DFT results

At the r2SCAN meta-GGA level, a self-supporting film (orientation (100), thickness 1.22 nm) of Pt-Al compound PtAl [P2_13, cubic] (thickness 10 atomic layers, each face terminated by Al and Pt and cut 0.92 Å above the subsurface Al/Pt layer, ordered H adatoms on the top face only, areal density 4.2 nm⁻²) (remark: not checked against measurements) shows an adsorption energy per H atom (against ½ H2, negative if bound, without zero-point energy) of -0.25 eV.
At the PBEsol on rescaled r2SCAN geometries level, a self-supporting film (orientation (112), thickness 1.09 nm) of NbP (niobium phosphide) [I4_1md, tetragonal] (thickness: 10 atomic layers, termination: asymmetric (Nb on top), adsorbate: H (ordered, top side only), coverage: 3.4 atoms/nm²) (remark: not checked against measurements) shows an adsorption energy per H atom (against ½ H2, negative if bound, without zero-point energy) of -0.98 eV.